DFT results

[r2SCAN meta-GGA] InAgGeSe4 (I-4, tetragonal), +1% uniaxial strain along [001] (remark: without LO-TO splitting): top zone-centre optical mode = 272 cm-1